CH$_2$C(ads) → CHC(ads) + H(ads) on Al$_3$Ti(110) (Al termination, C precoverage 10.7 nm⁻²) (1.4 nm² cell) was studied in harmonic transition-state theory on RPBE//rev-vdW-DF2 (remark: the surface itself rearranges; the layer rearranges into a higher form than its reference, and a lower one may exist; the layer rearranges into a lower form than its reference; the layer has a lower arrangement that the search missed; counts from the reactant's rearranged layer; may include a further rebuilding of the surface), where its 300 °C reverse rate constant per site at unit coverages, log10(k/s⁻¹) equals 3.7.

Within a mean-field microkinetic model on optB88-vdW//rev-vdW-DF2 (worse than guessing on published processes), the Ru(acac)3/HCOOH thermal ALD process for Ru on Ru(10$\bar{1}$5) (doses: 10 Pa for 2 s then 100 Pa for 10 s, with 5 s purges, acac: acetylacetonate) (remark: this model missed its lab check; every site acts as a step edge in the model; the precursor already loosens a ligand as it lands; the model has no sink for the precursor's carbon, so any that stays limits growth; no growth of Ru; that may be false, as this functional puts deposition too far uphill) is found to have a net Ru deposition per ALD cycle at 200 °C of 0.0059 atoms/nm².

Within harmonic transition-state theory on optB88-vdW//rev-vdW-DF2, SiI$_3$(ads) → SiI$_2$(ads) + I(ads) on hexagonal MoSi$_2$(10$\bar{1}$1) (Si termination) (remark: the same calculation in rev-vdW-DF2 missed its lab check on barriers; the surface itself rearranges; further bonds break past the saddle) is found to have a 300 °C reverse rate constant per site at unit coverages, log10(k/s⁻¹) of 5.5.

carbon interstitial close to the amorphous HfO$_2$/amorphous In$_3$GaZn$_2$O$_8$ interface (0.9 Å into the amorphous In3GaZn2O8 from interface 2, bonded to 3 O at charge +4, bonded to 1 In + 2 O at charge +2, Fermi level at the VBM of amorphous In3GaZn2O8, against graphite) was studied in hybrid DFT (HSE06) (remark: one site in one model; includes a wider rearrangement of the stack; not converged with the cell's size; not checked against measurements), where its E^f (q = +3) equals -4.09 eV.

Within HSE06-D3(BJ) on r²SCAN+rVV10 geometries, a bilayer of H-WSTe (Te-W-S from the bottom) on H-WSTe (S-W-Te from the bottom) sliding from AbA BcB to AbA CaC stacking (sites lettered from the bottom, anions in capitals) (remark: not checked against measurements) is found to have an electrostatic potential step change (top − bottom, in vacuum) of 33.7 mV and an out-of-plane 2D switchable polarisation (magnitude of ΔP$_z$/2) of 0.149 pC/m.

Nb_4 cluster on the clean AlN(10$\bar{1}$0) surface (lowest form found, unreacted with the surface) was studied in HSE06+D3(BJ)//r²SCAN+rVV10 (remark: the same calculation in r2SCAN+rVV10 missed its lab check; the flat form isn't level), where its island binding energy per atom with respect to well-separated adatoms (> 0 if bound) equals 1.30 eV, its E$_b$/n relative to isolated gas-phase atoms (positive = bound) equals 5.13 eV and its binding energy relative to separate adsorbed clusters of 2 and 2 atoms (positive if bound) equals 2.66 eV.

substitutional Ti on the Al sublattice at the Σ11 (113)[1$\bar{1}$0] symmetric tilt boundary in L12 Al$_3$Sc (1.81 solute atoms per nm²) was studied in DFT (r2SCAN), where its nearest-neighbour Ti–Sc spacing (minimum) equals 2.89 angstrom, its nearest-neighbour Ti–Al spacing (minimum) equals 2.91 angstrom, its Bader charge of the Ti solute equals 0.58 e and its GB expansion along the plane normal, referenced to the clean GB equals 0.06 angstrom.

Zn/Zr co-substituted GaN in the layered hexagonal phase, kept flat, with cation-site fractions of 16.7% and 16.7%, respectively (clamped to the wurtzite phase's (0001) plane at -2% biaxial strain, one quasi-random Ga32Zn8Zr8N48 cell) was studied in HSE06 on r²SCAN+rVV10 geometries (remark: not checked against measurements), where its ΔE$_v$ (E$_v$ minus that of the wurtzite film, anion-referenced) equals -0.03 eV and its energy of the lowest unoccupied state measured from the wurtzite film's, with the anions as the common reference equals -0.02 eV.